A Co atom occupying an Y lattice site in cubic O3Y2 (Ia-3) (charge +2, spin 3, on the Y site with 6 O at a mean 2.28 Å, about C1 symmetry, nucleus: Co with 4 O at 1.83 to 1.85 Å, part of the defect and with the most spin) was studied in DFT-HSE06 (remark: transition-metal guests' couplings missed their lab check; a lower, rearranged state exists; the orbital term is left out, and may be large), where its A_iso(⁵⁹Co) equals -140 MHz and its anisotropic ⁵⁹Co hyperfine parameter b (A∥ = a + 2b) equals 1.16 MHz.
Within r2SCAN+rVV10, a single chromium atom on the (100) face of tungsten (remark: functionals disagree on its spin; the slab's magnetism may be an artefact) is found to have an energy change on exchange with a surface atom of 0.120 eV.
Within optB88-vdW//rev-vdW-DF2, the reaction CH3CH2OH* → CH3CHOH* + H* on Ru(0001) precovered with 5.9 Cl per nm² (1.02 nm² cell) (remark: the same calculation in rev-vdW-DF2 missed its lab check on clean surfaces' barriers) is found to have an activation barrier relative to the adsorbed reactant of 1.03 eV, a reverse barrier height, Eb,rev, from products at infinite separation on the surface of 0.63 eV and a coverage-induced shift of the transition-state energy from its clean-surface value, both relative to the gas phase of 0.04 eV.
P on Ni's site in amorphous Ni50Ta50 (mean over sites) was studied in DFT-r2SCAN (remark: not checked against measurements; a learned potential made the glass; only 2 sites gave a value), where its E_sub (vs. bulk P and bulk Ni) equals -1.14 eV.
An O atom (bonded to 1 In and 3 Zn; 2.11 Å from the defect) at an O vacancy (charge +2; the missing O was bonded to 4 Zn; nearest metals Zn at 2.0 Å, Zn at 2.1 Å, Zn at 2.3 Å, Zn at 2.5 Å and Zn at 3.5 Å) in amorphous indium zinc oxide with an atomic In:Zn ratio of 1:2 was studied in DFT-r2SCAN (remark: such values missed their lab check; a learned potential made the glass; includes a lasting rearrangement of the glass), where its NQCC C_Q for ¹⁷O equals 2.57 MHz and its quadrupolar asymmetry parameter ηQ equals 0.15.
Within PBE0-D3(BJ) on r2SCAN+rVV10 geometries, the reaction Nb-O + CH3OH → Nb-OCH3 + H-O of one molecule with one Nb-O bond in amorphous Nb2O5 (at one 2.05 Å bond picked for a low transition state, with the attacked Nb bonded to 6 O, and the leaving O to 2 Nb at an angle of 135° to the bond) (remark: not checked against measurements; a learned potential made the glass; the search is unsure in glasses with a metal) is found to have a relative energy ΔE of the reactant complex (free gas + empty glass = 0) of -0.81 eV.
Within r2SCAN on HSE06 geometries, a Zn atom occupying a Ga lattice site neighboring a Mn atom occupying a Ga lattice site in wurtzite GaN (P63mc) (charge 0, spin 3/2, about Cs symmetry, nucleus: Mn with 4 N at 1.81 to 1.94 Å, part of the defect and with the most spin) (remark: transition-metal guests' couplings missed their lab check; the orbital term is left out, and may be large) is found to have an A_iso(⁵⁵Mn) of -68.2 MHz and a uniaxial hyperfine parameter b of manganese-55 (defined by A∥ = a + 2b) of -38.5 MHz.
the elementary step WO2* → WO* + O* on Si-terminated WSi2(112) (tetragonal phase) at an initial O* coverage of 12.1 nm⁻² (1.24 nm² cell) was studied in rev-vdW-DF2 (remark: this method missed its lab check on clean surfaces' barriers; the surface itself rearranges; the layer rearranges into a higher form than its reference, and a lower one may exist; may include a further rebuilding of the surface; no saddle, and the path may rise further), where its E_max(proposed path) − E(separately adsorbed products) equals 0.70 eV.
A Ni interstitial defect neighboring substitutional Zn in c-Si (charge -1, spin 1/2, about Cs symmetry, nucleus: Zn with 4 Si at 2.31 to 2.52 Å and 1 Ni at 2.38 Å, part of the defect, 2.38 Å from the atom with the most spin) was studied in r2SCAN on HSE06 geometries, where its CQ(⁶⁷Zn) equals 33.7 MHz and its ∫(ρ↑ − ρ↓) dV over the atom's Voronoi cell equals 0.094 electrons.
interstitial H near the interface of SiO2 on the polar faces of 4H-SiC (model 3) (2.4 Å into the amorphous SiO2 from interface 2, the C face, (000-1), of 4H-SiC against SiO2, bonded to 1 O at charge +1, bonded to 1 O at charge -1, Fermi level at the VBM of 4H-SiC, against H2 molecules) was studied in DFT-HSE06 (remark: one site in one model; includes a wider rearrangement of the stack; its rebonding leaves an atom further out short of a bond; involves a charge that breaks a bond of the interface's own; the H stays a proton, with its electrons on the stack's own atoms; not checked against measurements), where its defect formation energy E_f for q = 0 equals 0.12 eV and its defect formation energy E_f for q = -1 equals 2.06 eV.
Within RPBE, an O vacancy near the interface of SiO2 on Si0.75Ge0.25(001) strained to Si (0.9 Å into the Si0.75Ge0.25 from interface 1, total charge 0, reaction: Si-Si + HCl → Si-Cl + H-Si) (remark: one path at one site in one model; an end point may not be fully relaxed; not checked against measurements) is found to have an EFS − EIS of -0.85 eV.
Within rev-vdW-DF2, the elementary step Rh(CH2CHCH2)3* → Rh(CH2CHCH2)2(CH2CHCH)* + H* on H-covered Rh(211) with 11.2 preadsorbed H atoms per nm² (1.78 nm² cell) (remark: this method missed its lab check on clean surfaces' barriers; only an estimate, as no saddle converged) is found to have an activation barrier relative to the adsorbed reactant of 0.26 eV and a coverage-induced shift of the transition-state energy from its clean-surface value, both relative to the gas phase of 1.55 eV.
Within PBEsol ΔSCF on r2SCAN+rVV10 geometries, an N atom (in C6H18N3Zr; bonded to 2 C and Zr) of the adsorbed product of the step Zr(NMe2)4 → Zr(NMe2)3* + NMe2* on bare wurtzite ZnO(10-10) (coverage 0.75 per nm²) (remark: its lab check passed, but had no case like this; the product may have lower forms) is found to have a N 1s core ionization energy (relative to the vacuum level of the surface with no adsorbate, calibrated using one experimental peak) of 403.38 eV.
Within HSE06 ΔSCF on r2SCAN+rVV10 geometries, a C atom (in CHO; bonded to H and O, and to N of the surface) of reacted CO (turned into CH2NO (with NH2 from the slab, on Si)) on (101)-oriented α-cristobalite SiO2 with 4.9 × 10¹⁴ surface NH2 groups/cm² (coverage 0.61 per nm²) (remark: its lab check passed, but had no case like this; one of several forms of this termination; the surface is metastable, as it has a lower form; other products may be lower; less sure, as electrons probably drifted into a level that the hole pulls down) is found to have a C 1s core ionization energy (relative to the vacuum level of the surface with no adsorbate, calibrated using one experimental peak) of 292.53 eV.
Within DFT-r2SCAN, the Pd adatom on the Si-terminated (001) surface of MnP-type PdSi (ideal cut, lowest-energy termination) (remark: not checked against measurements; its lowest form is 2 × Si vacancy plus 2 × Si adatom plus Pd adatom; a lower path may exist; a lower form of the defect may exist; may depend on the cell's size; this ideal face wouldn't be stable in equilibrium) is found to have a Vineyard attempt frequency along [010] of 48 THz and a size of the imaginary frequency along the reaction coordinate at the transition state, migration along [010] of 1.1 THz.
A Hf atom occupying an Al lattice site in ordered AlSb0.75As0.25 (P-43m) (an ordered alloy) was studied in r2SCAN+rVV10, where its number of unpaired electrons in the +1 charge state equals 0.0 and its number of unpaired electrons in the 0 charge state equals 1.
Within r2SCAN+rVV10, an isolated W adatom on the clean p(2×2) buckled-dimer Ge(100) surface (including any reaction with the surface) (remark: this method missed its lab check; may include a change of the surface itself; an atom lies within the surface; it reacts with the surface, and a lower structure may well be missing) is found to have an energy released on adsorbing a free atom from vacuum (positive if exothermic) of 6.39 eV.
tetragonal (P42/nmc) HfO2 with Al on 12.5% of the cation sites and compensating vacancies on 3.12% of the O sites (clamped to the polar phase's (111) plane at 0% biaxial strain, in its own lowest orientation, one quasi-random Hf28Al4O62 cell) was studied in r2SCAN+rVV10 (remark: this method missed its lab check; a more distorted form of the stress-free polar phase is lower; the tetragonal cell is distorted, and is tetragonal only on average), where its energy difference from the polar Pca2_1 film, E − E_film(Pca2_1) equals -50.5 meV per formula unit.
Within r2SCAN on HSE06 geometries, the Mg vacancy neighboring a Ga atom occupying a Mg lattice site in periclase (MgO) (charge +1, spin 1, about C2v symmetry, nucleus: Mg with 6 O at 2.01 to 2.23 Å, 2.23 Å from the atom with the most spin, mean of 2 alike) (remark: the isotropic part lacks core polarization) is found to have an A_iso(²⁵Mg) of 2.29 MHz and an anisotropic ²⁵Mg hyperfine coupling constant b (A∥ = a + 2b) of -0.33 MHz.
interstitial hydrogen close to the interface between pseudomorphic Al0.5Ga0.5N and GaN(0001) (5.3 Å into the GaN from interface 1, the Ga face, (0001), of GaN against Al0.5Ga0.5N, bonded to 1 N at charge +1, bonded to 3 Ga at charge -1) was studied in TASK (remark: one site in one model; its depth differs with its charge; the same calculation in HSE06 missed its lab check), where its effective correlation energy U (negative for negative-U behavior), charge state 0 equals -1.99 eV.
Within HSE06 on r2SCAN geometries, an O atom (bonded to 4 In at 2.14 to 2.26 Å) in amorphous In-Zn oxide (In:Zn = 5:1) (defect-free, quenched sample 5) (remark: such values missed their lab check; a learned potential made the glass; the sign means little, as η is near 1) is found to have a NQCC C_Q for ¹⁷O of -1.97 MHz.
gaseous Hf(vinyl)4 (name: tetravinylhafnium) was studied in binary-encounter-Bethe (BEB) theory on Hartree-Fock orbitals with an ωB97M-V threshold (remark: not checked against measurements), where its total cross section for ionization by electron impact at 10 eV equals 0.225 Å² and its total cross section for ionization by electron impact at 12 eV equals 2.03 Å².
Interstitial N next to a vacancy of Al in Al5W (P6322) (vacancy on the 6g Al site) was studied in DFT-r2SCAN (remark: probably only metastable against splitting into two defects), where its relaxation volume V_rel calculated with a supercell of 216 lattice sites equals 2.9 Å3, its minimum interatomic distance between the defect atom and Al equals 1.82 Å and its N–vacancy-centre distance equals 1.65 Å.
Within r2SCAN+rVV10, the reaction Si-O + CH3OH → Si-OCH3 + H-O of one molecule with one Si-O bond in SiO2 glass with six Si atoms per OH group (represented by Si36O75H6) (at one 1.61 Å bond picked for a low product, with the attacked Si bonded to 4 O, and the leaving O to 2 Si at an angle of 141° to the bond, with the molecule beside it, before it reacts) (remark: the glass is a bond-switching model) is found to have a leaving-group distance d(Si–O_lg) at the attacked Si of 1.68 Å, a distance from the molecule-derived O to the attacked Si site of 1.97 Å, a distance between the O of the molecule and the transferred H of 0.99 Å and a separation between the departing oxygen and the hydrogen being transferred of 2.31 Å.
the oxygen adatom on the (110) face of molybdenum with a pre-existing adlayer of 2.3 2,4-pentanedionate ligands per nm² (1.75 nm² cell, acac: acetylacetonate) was studied in rev-vdW-DF2 (remark: this method missed its lab check on clean surfaces; the layer has a lower arrangement that the search missed), where its formation energy referenced to gas-phase H2O and H2 equals -1.80 eV.
cyclo[C(CC)CHCHCHCH]_ads → cyclo[C(CC)CCHCHCH]_ads + H_ads at the Al/Ru-terminated RuAl(110) surface was studied in rev-vdW-DF2, where its breaking C-H bond distance at the TS equals 1.59 Å, its transition-state imaginary-mode wavenumber with immobile slab atoms, sign dropped equals 869 cm^-1, its Bader charge on the adsorbate in the transition state (net) equals -1.48 e and its ZPE difference between transition state and initial state equals -0.14 eV.
a bilayer of BiTeI (Te-Bi-I from the bottom) on BiTeI (I-Bi-Te from the bottom) in AcB BaC stacking (sites lettered from the bottom, anions in capitals) was studied in optB86b-vdW (remark: not checked against measurements; sensitive to the choice of valence shells), where its ΔE vs. AcB CbA stacking equals 102.58 meV per unit cell and its interlayer separation measured between the facing planes of atoms equals 3.954 Å.
Within RPBE + harmonic transition-state theory on rescaled rev-vdW-DF2 geometries and vibrations, boron diffusion from below toward the θ-CuAl2(001) surface with Al termination (1.4 B atoms/nm², from its most stable site 2.15 to 5 Å deep to that up to 2.15 Å deep) (remark: not checked against measurements) is found to have a lg(k/s⁻¹) at 200 °C of 7.1, a lg(k/s⁻¹) at 300 °C of 8.1 and a lg(k/s⁻¹) at 400 °C of 8.9.
An O atom (bonded to 4 Zn; 3.16 Å from the defect) at interstitial H (charge -1; as H on metal; nearest metals Zn at 1.6 Å, Zn at 1.7 Å, Zn at 2.4 Å, Zn at 2.4 Å and Zn at 3.0 Å) in amorphous Ga-Zn oxide (Ga:Zn = 1:5) was studied in DFT-r2SCAN (remark: not checked against measurements; a learned potential made the glass; usually not the lowest form at this charge; without the cell's charged background, about 0.2 eV higher per unit of positive charge; with the core hole its sign may differ), where its O 1s XPS binding energy shift (initial-state approximation) referenced to the mean of all O sites in the defect-free film equals -0.66 eV and its initial-state oxygen 1s core-electron binding energy minus that of the same atom without the defect equals 0.27 eV.
Within HISS, a Ga vacancy with added 2 H near the interface of pseudomorphic Al0.25Ga0.75N on GaN(0001) (4.2 Å into the Al0.25Ga0.75N from interface 1, the Ga face, (0001), of GaN against Al0.25Ga0.75N) (remark: one site in one model; a broken-symmetry spin state; the same calculation in HSE06 missed its lab check) is found to have an Et − Ev (+1/0), GaN of 1.10 eV.
Ru on Ti's site in tetragonal SrTiO3 (I4/mcm) (net spin 1 μB at charge -1 and 0 μB at charge -2) was studied in DFT-HSE06 (remark: the carrier changes its orbital on the way; depends on the cell's size; may include a distortion of the host itself; such barriers missed their lab check, and real ones can be far lower), where its classical e⁻ capture barrier (CCD curve crossing, q_initial = -1) equals 0.00 eV, its Marcus barrier for electron capture in charge state -1 equals 0.00 eV and its Marcus activation energy for hole capture by the defect in charge state -2 equals 1.73 eV.
A surface Al atom (bonded to F and 3 N; 1.7 Å below the adsorbate-free surface's top heavy atom; one of 3 alike) beside intact adsorbed acetylacetone (enol) on partially F-terminated AlN(0001) (three F to every four top Al atoms) (coverage 1.00 per nm²) was studied in r2SCAN ΔSCF on r2SCAN+rVV10 geometries (remark: its lab check passed, but had no case like this; the slab has an unscreened polarization field; the slab's own field lowers the top's lines by roughly 0.55 eV against the substrate's; a bond of the surface opens), where its Al 2p3/2 binding energy shift relative to the substrate peak equals -0.39 eV and its Al 2p3/2 CLS in the initial-state approximation, relative to the substrate peak equals -0.79 eV.